Relaxed structures from a DFT study of these cases:
- bis(cyclopentadienyl)ruthenium adsorbed on β-Si3N4(0001) with 6.0 Si-H and 6.0 NH per nm²
- the reaction Si-H* + RuCp2 → Si-Ru(C5H5)* + CpH (RuCp2 = bis(cyclopentadienyl)ruthenium) on β-Si3N4(0001) with 6.0 Si-H and 6.0 NH per nm²
- the reaction N-H* + RuCp2 → N-Ru(C5H5)* + CpH (RuCp2 = bis(cyclopentadienyl)ruthenium) on β-Si3N4(0001) with 6.0 Si-H and 6.0 NH per nm²

They can include metastable forms and reference structures, such as a clean host or a free molecule. Learned potentials proposed many of the starting structures, and made any amorphous part.

A slab (C5H40N60RuSi45), relaxed in r2SCAN+rVV10 with the first 60 atoms held:
151
Lattice="13.1581 0 0 -6.5791 11.3953 0 0 0 27.5" pbc="T T F"
H 10.907 0.976 6
H 6.859 1.361 6
H 1.971 1.461 6
H 4.328 4.775 6
H 0.28 5.159 6
H 8.55 5.26 6
H -2.251 8.573 6
H 6.859 8.958 6
H 1.971 9.058 6
H 4.546 1.866 6.36
H -0.657 2.727 6.36
H 9.269 3.005 6.359
H -2.033 5.664 6.36
H 5.922 6.525 6.36
H 2.689 6.803 6.359
H 4.546 9.463 6.36
H -0.657 10.323 6.36
H -3.89 10.602 6.359
N 8.772 0 7.197
Si 10.487 0.212 7.197
Si 7.731 1.379 7.197
Si 1.52 2.207 7.197
N -0.203 2.392 7.197
N 4.609 2.426 7.197
N 8.752 2.779 7.197
N 2.193 3.798 7.197
Si 3.908 4.011 7.197
Si 1.152 5.177 7.197
Si 8.099 6.006 7.197
N -1.97 6.225 7.197
N 6.376 6.191 7.197
N 2.173 6.577 7.197
N -4.386 7.597 7.197
Si -2.672 7.809 7.197
Si 7.731 8.975 7.197
Si 1.52 9.804 7.197
N -0.203 9.989 7.197
N 4.609 10.023 7.197
N -4.406 10.375 7.197
N 4.386 0 8.649
N 10.985 1.02 8.649
N 1.97 1.372 8.649
N 6.783 1.406 8.649
Si 5.059 1.591 8.649
Si -1.152 2.42 8.649
Si 9.251 3.586 8.649
N -2.193 3.799 8.649
N 4.406 4.818 8.649
N 0.203 5.205 8.649
N 8.549 5.171 8.649
Si -1.52 5.389 8.649
Si 5.427 6.218 8.649
Si 2.672 7.384 8.649
N 4.386 7.597 8.649
N -2.173 8.617 8.649
N 1.97 8.969 8.649
N 6.782 9.003 8.649
Si 5.059 9.188 8.649
Si -1.152 10.017 8.649
Si -3.908 11.183 8.649
N 8.77 0.002 10.113
Si 10.488 0.202 10.094
Si 7.734 1.385 10.096
Si 1.503 2.211 10.097
N -0.224 2.39 10.102
N 4.613 2.413 10.102
N 8.754 2.792 10.102
N 2.189 3.795 10.11
Si 3.903 4 10.093
Si 1.164 5.188 10.097
Si 8.09 6.011 10.092
N -1.976 6.203 10.104
N 6.363 6.187 10.106
N 2.189 6.59 10.098
N -4.383 7.599 10.116
Si -2.665 7.793 10.094
Si 7.742 8.984 10.093
Si 1.51 9.808 10.094
N -0.22 9.991 10.105
N 4.622 10.013 10.104
N -4.391 10.386 10.107
N 10.963 1.019 11.535
N 1.959 1.385 11.543
N 6.785 1.396 11.538
N 4.369 4.824 11.531
N 0.217 5.215 11.518
N 8.567 5.191 11.537
N -2.164 8.591 11.547
N 1.983 8.989 11.532
N 6.8 8.978 11.537
Si 5.065 1.602 11.574
Si -1.161 2.4 11.571
Si 9.239 3.595 11.563
Si -1.477 5.367 11.55
Si 5.404 6.202 11.562
Si 2.669 7.398 11.564
Si 5.083 9.19 11.568
Si -1.157 10.006 11.572
Si -3.92 11.204 11.574
N 4.385 0.001 11.688
N 10.959 3.797 11.678
N 4.393 7.605 11.668
N 4.564 2.509 12.945
N 2.152 6.535 12.938
Si 10.479 0.255 13.013
Si 7.699 1.349 13.008
Si 1.535 2.219 13.012
N -0.173 2.377 12.968
N 8.7 2.743 12.954
Si 3.838 4.074 13.007
Si 8.108 5.984 13.002
N -1.968 6.221 13.029
N 6.416 6.161 12.955
Si -2.677 7.848 13.018
Si 7.713 8.932 13.006
Si 1.567 9.794 13.005
N -0.143 9.958 12.959
N 4.611 10.089 12.954
N -4.44 10.317 12.953
Si 1.031 5.202 13.102
N 8.772 0.002 13.158
N 2.14 3.823 13.175
N 8.786 7.57 13.159
H -2.619 5.596 13.51
H -0.539 3.007 13.681
H 4.489 1.949 13.785
H 9.262 2.926 13.775
H 5.946 6.441 13.805
H 2.58 6.837 13.803
H 4.559 9.53 13.796
H -0.584 10.333 13.789
H -3.981 10.596 13.81
H 10.941 1.041 14.177
H 1.997 1.399 14.16
H 6.778 1.363 14.167
H 4.338 4.852 14.165
H 8.586 5.183 14.159
H -2.185 8.623 14.174
H 6.807 8.938 14.176
H 2.011 8.995 14.17
Ru -0.558 5.796 14.714
H 11.101 3.544 15.669
H 0.637 3.534 15.963
C -1.455 4.385 15.986
C -0.02 4.369 16.156
C -1.956 5.644 16.491
H -2.99 5.953 16.522
C 0.365 5.651 16.644
C -0.842 6.423 16.836
H 1.366 5.968 16.895
H -0.871 7.452 17.164

A slab (C5H40N60RuSi45), relaxed in r2SCAN+rVV10 with the first 60 atoms held:
151
Lattice="13.1581 0 0 -6.5791 11.3953 0 0 0 27.5" pbc="T T F"
H 10.907 0.976 6
H 6.859 1.361 6
H 1.971 1.461 6
H 4.328 4.775 6
H 0.28 5.159 6
H 8.55 5.26 6
H -2.251 8.573 6
H 6.859 8.958 6
H 1.971 9.058 6
H 4.546 1.866 6.36
H -0.657 2.727 6.36
H 9.268 3.005 6.359
H -2.033 5.664 6.36
H 5.922 6.525 6.36
H 2.69 6.803 6.359
H 4.546 9.463 6.36
H -0.657 10.323 6.36
H -3.89 10.602 6.359
N 8.772 0 7.197
Si 10.487 0.212 7.197
Si 7.731 1.378 7.197
Si 1.52 2.207 7.197
N -0.203 2.392 7.197
N 4.609 2.426 7.197
N 8.752 2.779 7.197
N 2.193 3.798 7.197
Si 3.908 4.011 7.197
Si 1.152 5.177 7.197
Si 8.099 6.006 7.197
N -1.97 6.225 7.197
N 6.376 6.19 7.197
N 2.173 6.577 7.197
N -4.386 7.597 7.197
Si -2.672 7.809 7.197
Si 7.731 8.975 7.197
Si 1.52 9.804 7.197
N -0.203 9.989 7.197
N 4.609 10.023 7.197
N -4.406 10.375 7.197
N 4.386 0 8.649
N 10.985 1.02 8.649
N 1.97 1.372 8.649
N 6.782 1.406 8.649
Si 5.059 1.591 8.649
Si -1.152 2.42 8.649
Si 9.251 3.586 8.649
N -2.193 3.798 8.649
N 4.406 4.818 8.649
N 0.203 5.205 8.649
N 8.549 5.171 8.649
Si -1.52 5.39 8.649
Si 5.427 6.218 8.649
Si 2.672 7.384 8.649
N 4.386 7.597 8.649
N -2.173 8.617 8.649
N 1.97 8.969 8.649
N 6.782 9.003 8.649
Si 5.059 9.188 8.649
Si -1.152 10.017 8.649
Si -3.908 11.183 8.649
N 8.77 0.002 10.113
Si 10.488 0.202 10.095
Si 7.734 1.385 10.096
Si 1.503 2.211 10.098
N -0.224 2.39 10.102
N 4.612 2.413 10.102
N 8.754 2.792 10.102
N 2.189 3.795 10.111
Si 3.902 4 10.094
Si 1.164 5.188 10.098
Si 8.089 6.012 10.092
N -1.977 6.203 10.104
N 6.362 6.187 10.106
N 2.189 6.59 10.099
N -4.383 7.599 10.116
Si -2.665 7.793 10.094
Si 7.741 8.984 10.094
Si 1.51 9.808 10.094
N -0.22 9.991 10.105
N 4.622 10.014 10.104
N -4.392 10.386 10.107
N 10.963 1.019 11.535
N 1.958 1.385 11.544
N 6.785 1.396 11.538
N 4.368 4.825 11.531
N 0.216 5.215 11.519
N 8.566 5.191 11.538
N -2.164 8.592 11.547
N 1.983 8.989 11.532
N 6.8 8.978 11.537
Si 5.065 1.602 11.574
Si -1.161 2.401 11.572
Si 9.239 3.595 11.563
Si -1.477 5.367 11.551
Si 5.403 6.202 11.562
Si 2.668 7.398 11.564
Si 5.082 9.19 11.568
Si -1.158 10.006 11.572
Si -3.92 11.204 11.574
N 4.384 0.002 11.688
N 10.958 3.797 11.678
N 4.392 7.605 11.669
N 4.564 2.509 12.945
N 2.152 6.535 12.939
Si 10.479 0.255 13.013
Si 7.699 1.349 13.008
Si 1.535 2.219 13.013
N -0.173 2.378 12.968
N 8.7 2.743 12.954
Si 3.837 4.074 13.007
Si 8.107 5.984 13.002
N -1.969 6.221 13.03
N 6.416 6.161 12.955
Si -2.678 7.849 13.018
Si 7.712 8.932 13.006
Si 1.566 9.794 13.006
N -0.143 9.958 12.959
N 4.61 10.089 12.954
N -4.44 10.317 12.953
Si 1.03 5.202 13.104
N 8.772 0.002 13.159
N 2.14 3.823 13.177
N 8.785 7.57 13.159
H -2.622 5.597 13.509
H -0.539 3.009 13.681
H 4.494 1.95 13.785
H 9.262 2.926 13.776
H 5.945 6.44 13.805
H 2.579 6.838 13.804
H 4.558 9.53 13.796
H -0.584 10.332 13.79
H -3.982 10.596 13.81
H 10.941 1.041 14.177
H 1.997 1.399 14.161
H 6.778 1.363 14.168
H 4.339 4.851 14.165
H 8.584 5.183 14.159
H -2.186 8.624 14.174
H 6.807 8.939 14.176
H 2.01 8.995 14.171
Ru -0.559 5.796 14.714
H -1.943 3.466 15.657
H 0.741 3.616 16.003
C -1.397 4.343 15.976
C 0.032 4.411 16.18
C -1.98 5.574 16.467
H -3.031 5.823 16.472
C 0.33 5.716 16.665
C -0.924 6.417 16.838
H 1.305 6.095 16.929
H -1.022 7.442 17.166

A slab (C5H40N60RuSi45), relaxed in r2SCAN+rVV10 with the first 60 atoms held:
151
Lattice="13.1581 0 0 -6.5791 11.3953 0 0 0 27.5" pbc="T T F"
H 10.907 0.976 6
H 6.859 1.361 6
H 1.971 1.461 6
H 4.328 4.775 6
H 0.28 5.159 6
H 8.55 5.26 6
H -2.251 8.573 6
H 6.859 8.958 6
H 1.971 9.058 6
H 4.546 1.866 6.36
H -0.657 2.727 6.36
H 9.268 3.005 6.359
H -2.033 5.664 6.36
H 5.922 6.525 6.36
H 2.69 6.803 6.359
H 4.546 9.463 6.36
H -0.657 10.323 6.36
H -3.89 10.602 6.359
N 8.772 0 7.197
Si 10.487 0.212 7.197
Si 7.731 1.378 7.197
Si 1.52 2.207 7.197
N -0.203 2.392 7.197
N 4.609 2.426 7.197
N 8.752 2.779 7.197
N 2.193 3.798 7.197
Si 3.908 4.011 7.197
Si 1.152 5.177 7.197
Si 8.099 6.006 7.197
N -1.97 6.225 7.197
N 6.376 6.19 7.197
N 2.173 6.577 7.197
N -4.386 7.597 7.197
Si -2.672 7.809 7.197
Si 7.731 8.975 7.197
Si 1.52 9.804 7.197
N -0.203 9.989 7.197
N 4.609 10.023 7.197
N -4.406 10.375 7.197
N 4.386 0 8.649
N 10.985 1.02 8.649
N 1.97 1.372 8.649
N 6.782 1.406 8.649
Si 5.059 1.591 8.649
Si -1.152 2.42 8.649
Si 9.251 3.586 8.649
N -2.193 3.798 8.649
N 4.406 4.818 8.649
N 0.203 5.205 8.649
N 8.549 5.171 8.649
Si -1.52 5.39 8.649
Si 5.427 6.218 8.649
Si 2.672 7.384 8.649
N 4.386 7.597 8.649
N -2.173 8.617 8.649
N 1.97 8.969 8.649
N 6.782 9.003 8.649
Si 5.059 9.188 8.649
Si -1.152 10.017 8.649
Si -3.908 11.183 8.649
N 8.776 0.008 10.113
Si 10.495 0.205 10.098
Si 7.741 1.391 10.093
Si 1.51 2.212 10.094
N -0.217 2.389 10.103
N 4.611 2.41 10.096
N 8.765 2.793 10.105
N 2.187 3.798 10.109
Si 3.903 3.996 10.087
Si 1.158 5.184 10.096
Si 8.084 6.009 10.095
N -1.959 6.211 10.106
N 6.36 6.199 10.106
N 2.173 6.594 10.104
N -4.385 7.596 10.11
Si -2.671 7.796 10.093
Si 7.736 8.978 10.098
Si 1.512 9.816 10.091
N -0.218 9.988 10.105
N 4.62 10.013 10.105
N -4.409 10.393 10.108
N 10.98 1.022 11.542
N 1.998 1.406 11.537
N 6.79 1.396 11.533
N 4.372 4.821 11.505
N 0.215 5.172 11.539
N 8.567 5.189 11.533
N -2.206 8.617 11.535
N 1.997 9.007 11.529
N 6.784 8.959 11.54
Si 5.07 1.587 11.555
Si -1.142 2.409 11.576
Si 9.248 3.605 11.568
Si -1.5 5.389 11.573
Si 5.414 6.191 11.581
Si 2.658 7.411 11.563
Si 5.068 9.179 11.568
Si -1.164 9.996 11.568
Si -3.918 11.204 11.57
N -2.187 3.796 11.695
N 4.383 7.593 11.671
N -2.193 11.39 11.679
N -0.099 2.399 12.949
N 4.566 2.482 12.925
N 2.043 6.608 12.949
Si 10.483 0.25 13.01
Si 7.702 1.355 13.002
Si 1.615 2.241 13.01
N 8.7 2.748 12.957
Si 3.971 4.103 13.035
Si 1.128 5.166 13.015
N 6.381 6.012 13.017
Si 8.108 5.977 13.016
N -1.984 6.294 12.952
Si -2.717 7.844 13
Si 7.683 8.954 13.019
Si 1.564 9.803 13.002
N -0.143 9.958 12.95
N 4.601 10.081 12.955
N -4.468 10.341 12.951
N 8.775 0.01 13.164
N 2.249 3.852 13.206
N 8.731 7.587 13.154
H 4.582 1.945 13.78
H -0.551 2.748 13.786
H 9.279 2.919 13.769
H -2.067 5.728 13.786
H 2.467 6.925 13.811
H 4.546 9.513 13.791
H -0.604 10.256 13.8
H -3.999 10.609 13.806
H 4.007 5.741 13.909
H 10.958 1.04 14.171
H 2.049 1.428 14.171
H 6.782 1.371 14.167
H 0.207 5.164 14.176
H 8.63 5.191 14.155
H -2.261 8.634 14.167
H 2.011 9.014 14.173
H 6.779 8.986 14.188
Ru 5.395 5.279 14.569
H 5.076 2.663 15.901
H 7.556 3.686 15.909
C 5.325 3.694 16.096
C 6.656 4.23 16.149
H 3.34 4.627 16.52
C 4.413 4.724 16.451
C 6.568 5.594 16.463
H 7.393 6.286 16.539
C 5.164 5.925 16.612
H 4.767 6.889 16.888
